Ga4As3Sb in R3m, tellurium substituting for arsenic (site 2 of 3), 1 in 12; r²SCAN (remark: doubtful); substitutional energy: 0.77 eV
cubic Mg2Ge, indium substituting for germanium, 1 in 16; r²SCAN; substitutional energy: 1.31 eV
phenacite-type Ge3N4, selenium substituting for nitrogen (site 1 of 2), 1 in 16; MACE-MPA-0 (machine-learned potential); substitutional energy: 2.31 eV
BaScO2I in C2/c, sulfur substituting for iodine, 1 in 6; GGA-PBEsol; substitutional energy: 2.58 eV
NbMoSe4 in P-6m2, bismuth substituting for molybdenum, 1 in 4; rev-vdW-DF2; substitutional energy: 4.18 eV
GeBi2Te4 in R-3m, antimony substituting for tellurium (3-fold site), 1 in 16; r²SCAN+rVV10; substitutional energy: 0.86 eV
BaPtSi3 in I4mm, iridium substituting for platinum, 1 in 5; GGA-PBEsol; substitutional energy: 0.40 eV
ZrN in P63/mmc, titanium substituting for zirconium, 1 in 18; GGA-PBEsol; substitutional energy: 0.56 eV
WS3 in Pm-3m, V substituting for W, 1 in 8; r²SCAN (remark: doubtful); substitutional energy: -0.29 eV
NaYF4 in R-3m, Ti substituting for Y, 1 in 4; GGA-PBE (remark: doubtful); substitutional energy: 3.79 eV
HfSnS3Se in P3m1, chlorine substituting for selenium, 1 in 4; PBE+D3(BJ); substitutional energy: -0.61 eV
kesterite Cu2ZnSnS4, niobium substituting for tin, 1 in 4; MACE-MPA-0 (machine-learned potential); substitutional energy: -1.12 eV
α-Si3N4 in P31c, O substituting for N (site 4 of 4), 1 in 16; GGA-PBE (remark: doubtful: it includes the strain energy of another functional's geometry); substitutional energy: 1.39 eV
Ti2ReB2 in P4/mbm, Cr substituting for Re, 1 in 6; MACE-MPA-0 (machine-learned potential); substitutional energy: 0.87 eV
BiSb5Se3Te6 in P1, Zn substituting for Sb (site 5 of 5), 1 in 10; r²SCAN+rVV10; substitutional energy: 0.04 eV
KLuS2 in C2/m, Bi substituting for S, under -1.5% of biaxial strain in the (10-10) plane, 1 in 18; r²SCAN (remark: doubtful: it includes the strain energy of another functional's geometry); substitutional energy: 5.00 eV